Simulation summary

Task: estimate the ωB97M-V/SMD//B3LYP-D4 result for the OH⁻-induced splitting of the Si–N bond of the water-solvated silicon nitride cluster Si(NH2)3-NH2 (4 additional explicit water molecules, 1 M etchant, associative mechanism) (remark: this method missed its lab check).
Answer: ΔGRC relative to isolated reactants (T = 25 °C) 25.3 kJ mol⁻¹, free energy of the Si–O bond-forming transition state TS1 relative to the isolated reactants at 25 °C 60.9 kJ mol⁻¹, Gibbs free energy of the first intermediate (adduct) relative to the separated reactants at 25 °C 39.1 kJ mol⁻¹, Gibbs free energy change from the separated reactants to the second intermediate, an adduct, at 25 °C 12.0 kJ mol⁻¹, Gibbs free energy of TS3 (Si-N bond cleavage) relative to the separated reactants at 25 °C 15.0 kJ mol⁻¹ and G_rel of the product complex (25 °C, reference: infinitely separated reactants) -46.9 kJ mol⁻¹

Task: estimate the LC-ωPBE-D3(BJ)/SMD//B3LYP-D4 result for the Si-Ge bond-breaking step in wet etching of SiGe (modeled by the SiH2(GeH3)-GeH3 cluster) by liquid water (with 1 more explicit water, in pure H2O, direct path bypassing any adduct) (remark: this method missed its lab check).
Answer: ΔGRC relative to isolated reactants (T = 25 °C) 21.2 kJ mol⁻¹, ΔG‡ relative to separated reactants (Si-O forming, Si-Ge breaking, H transfer, 25 °C) 158.5 kJ mol⁻¹ and G_rel of the product complex (25 °C, reference: infinitely separated reactants) -26.8 kJ mol⁻¹

Q: What does ωB97M-V/C-PCM//B3LYP-D4 give for HF2⁻ attack, with NH4⁺, on the Si-Si bond of SiH(OH)-Si in water, at an edge site of a ten-atom Si cluster capped with H that models a Si(100) surface (associative reaction path, 1 M etchant as a preformed complex, 3 added explicit waters) (remark: this method missed its lab check)?
A: The ΔGRC relative to isolated reactants (T = 25 °C) is 26.1 kJ mol⁻¹, the ΔG‡(TS1) relative to separated reactants (Si–F formation + 2 H transfers, 25 °C) is 58.3 kJ mol⁻¹, the Gibbs free energy of the first intermediate (adduct) relative to the separated reactants at 25 °C is 44.6 kJ mol⁻¹, the G_rel of the second TS (Si–Si bond rupture, 25 °C, zero at the isolated reactants) is 65.5 kJ mol⁻¹, the ΔG of the second intermediate vs. separated reactants (bond broken, new group bound to the center, 25 °C) is 51.1 kJ mol⁻¹ and the Gibbs free energy of TS3 (2 H transfers) relative to the separated reactants at 25 °C is 57.6 kJ mol⁻¹.

Task: estimate the r²SCAN-D4/SMD//B3LYP-D4 result for oxidation of Si(OSiH3)3-H at its Si-H bond by Cl2 in aqueous solution (Si native oxide cluster model) (concerted oxidation with 3 additional explicit waters, etchant concentration 1 mol L⁻¹) (remark: this method missed its lab check).
Answer: ΔGRC relative to isolated reactants (T = 25 °C) 36.3 kJ mol⁻¹, Gibbs energy of the transition state relative to the separated reactants (Si-O forms, H-Cl forms, Si-H breaks, Cl-Cl breaks and H transfer, 25 °C) 68.5 kJ/mol and G_rel of the product complex (25 °C, reference: infinitely separated reactants) -301.9 kJ mol⁻¹

Task: estimate the ωB97M-V/SMD//B3LYP-D4 result for the Si-Si bond-breaking attack of OH⁻(aq) on the Si(OH)3-SiH(SiH3)2 cluster model of silicon (3 additional explicit water molecules, 1 M etchant, associative mechanism) (remark: this method missed its lab check).
Answer: ΔGRC relative to isolated reactants (T = 25 °C) -16.9 kJ mol⁻¹, free energy of TS1 (Si–O formation with H transfer) relative to the isolated reactants at 25 °C 34.1 kJ mol⁻¹, Gibbs free energy of the first intermediate (adduct) relative to the separated reactants at 25 °C 6.2 kJ mol⁻¹, ΔG of the second intermediate vs. separated reactants (bond broken, new group bound to the center, 25 °C) -47.3 kJ mol⁻¹, ΔG(TS3, H transfer) vs. separated reactants at 25 °C -30.9 kJ mol⁻¹ and G_rel of the product complex (25 °C, reference: infinitely separated reactants) -110.6 kJ mol⁻¹

Task: estimate the ωB97M-V/SMD//B3LYP-D4 result for the H2F3⁻-induced splitting of the Si–N bond of the water-solvated silicon nitride cluster Si(NHSiH3)2(NH2)-NHSiH3 (3 additional explicit water molecules, 1 M etchant, associative mechanism) (remark: this method missed its lab check).
Answer: ΔGRC relative to isolated reactants (T = 25 °C) -6.7 kJ mol⁻¹, free energy of the Si–F bond-forming transition state TS1 relative to the isolated reactants at 25 °C 22.5 kJ mol⁻¹, Gibbs free energy of the first intermediate (adduct) relative to the separated reactants at 25 °C -45.7 kJ mol⁻¹, Gibbs free energy change from the isolated reactants to the second transition state (involving 2 H transfers) at 25 °C -7.4 kJ mol⁻¹, Gibbs free energy change from the separated reactants to the second intermediate, an adduct, at 25 °C -26.8 kJ mol⁻¹ and ΔG(INT3, adduct) vs. separated reactants at 25 °C -26.6 kJ mol⁻¹

Task: estimate the ωB97M-V/SMD//B3LYP-D4 result for the cleavage of the Si-N bond in Si(NHSiH3)F2-NHSiH3 (Si3N4 cluster model) by aqueous F⁻ in the presence of NH4⁺ (associative reaction path, 1 M etchant as a preformed complex, 3 added explicit waters) (remark: this method missed its lab check).
Answer: ΔGRC relative to isolated reactants (T = 25 °C) 21.5 kJ mol⁻¹, free energy of the Si–F bond-forming transition state TS1 relative to the isolated reactants at 25 °C 28.0 kJ mol⁻¹, Gibbs free energy of the first intermediate (adduct) relative to the separated reactants at 25 °C -13.3 kJ mol⁻¹, free energy of the hydrogen-transfer transition state TS2 with respect to the isolated reactants at 25 °C 21.9 kJ mol⁻¹, Gibbs free energy change from the separated reactants to the second intermediate, an adduct, at 25 °C 9.2 kJ mol⁻¹ and Gibbs free energy of TS3 (Si-O bond formation) relative to the separated reactants at 25 °C 38.8 kJ mol⁻¹

Task: estimate the LC-ωPBE-D3(BJ)/SMD//B3LYP-D4 result for the hydrolysis of the Si–F bond in Si(SiH3)3–F (a cluster model of halogen-etched silicon) in aqueous solution (neat H₂O, associative path, 2 added explicit H₂O) (remark: this method missed its lab check).
Answer: ΔGRC relative to isolated reactants (T = 25 °C) 20.6 kJ mol⁻¹, free energy of the Si–O bond-forming transition state TS1 relative to the isolated reactants at 25 °C 77.2 kJ mol⁻¹, Gibbs free energy of the first intermediate (adduct) relative to the separated reactants at 25 °C 71.2 kJ mol⁻¹, Gibbs free energy change from the separated reactants to the second intermediate, an adduct, at 25 °C 82.5 kJ mol⁻¹, free-energy change from the separated reactants to the third transition state at 25 °C (breaking of the Si-F bond and transfer of 2 H) 83.2 kJ mol⁻¹ and G_rel of the product complex (25 °C, reference: infinitely separated reactants) 28.8 kJ mol⁻¹

Q: What does DLPNO-CCSD(T)/CBS//B3LYP-D4 plus ωB97M-V/SMD solvation give for HF2⁻-induced splitting of GeH2(SiH3)-SiH3 (SiGe model cluster) at its Ge–Si bond under aqueous conditions (without additional explicit water molecules, etchant 1 mol L⁻¹, direct path (no adduct)) (remark: this method missed its lab check; with so few waters the separated reactants lie too high, so the etchant seems too reactive)?
A: The ΔGRC relative to isolated reactants (T = 25 °C) is 28.2 kJ mol⁻¹, the Gibbs energy of the transition state relative to the separated reactants (2 Ge-F bonds form, Ge-Si breaks and H transfer, 25 °C) is 155.7 kJ/mol and the G_rel of the product complex (25 °C, reference: infinitely separated reactants) is 35.0 kJ mol⁻¹.

Task: estimate the ωB97M-V/SMD//B3LYP-D4 result for Si–C bond cleavage by aqueous F⁻ in the low-k organosilicate cluster model Si(OH)3-CH3 (1 explicit waters beyond the reactants, c(etchant) = 1 mol/L, associative) (remark: this method missed its lab check; with so few waters the separated reactants lie too high, so the etchant seems too reactive).
Answer: ΔGRC relative to isolated reactants (T = 25 °C) -10.3 kJ mol⁻¹, free energy of the Si–F bond-forming transition state TS1 relative to the isolated reactants at 25 °C 14.2 kJ mol⁻¹, ΔG(separated reactants → intermediate adduct) at 25 °C 8.6 kJ mol⁻¹, Gibbs free energy change from the separate reactants to transition state 2 (Si–C bond rupture with 2 H transfers) at 25 °C 124.6 kJ mol⁻¹ and G_rel of the product complex (25 °C, reference: infinitely separated reactants) -95.9 kJ mol⁻¹

Task: estimate the r²SCAN-D4/SMD//B3LYP-D4 result for the aqueous oxidation of the Si-C bond of Si(OH)F2-CH2SiH3 (a cluster model of SiC or SiCO) by H2O2 (3 further explicit waters, etchant at 1 mol/L, multistep oxidation) (remark: this method missed its lab check).
Answer: ΔGRC relative to isolated reactants (T = 25 °C) 16.5 kJ mol⁻¹, ΔG(separated reactants → intermediate adduct) at 25 °C 47.0 kJ mol⁻¹, second-transition-state Gibbs free energy relative to the reactant asymptote, C-O forms, Si-C breaks, O-O breaks and H transfer, 25 °C 80.2 kJ mol⁻¹ and G_rel of the product complex (25 °C, reference: infinitely separated reactants) -301.4 kJ mol⁻¹

Q: What does LC-ωPBE-D3(BJ)/SMD//B3LYP-D4 give for the aqueous cleavage of the Si-C bond of SiF3-CH2SiH3 (a cluster model of SiC or SiCO) by OH⁻ with N(CH3)4⁺ (associative reaction path, 1 M etchant as a preformed complex, 3 added explicit waters) (remark: this method missed its lab check)?
A: The ΔGRC relative to isolated reactants (T = 25 °C) is 24.0 kJ mol⁻¹, the ΔG(separated reactants → intermediate adduct) at 25 °C is -59.0 kJ mol⁻¹, the relative free energy of the second TS (reference: separated reactants), Si–O bond forming and Si–C bond breaking with transfer of H, 25 °C is 82.9 kJ mol⁻¹ and the G_rel of the product complex (25 °C, reference: infinitely separated reactants) is -144.1 kJ mol⁻¹.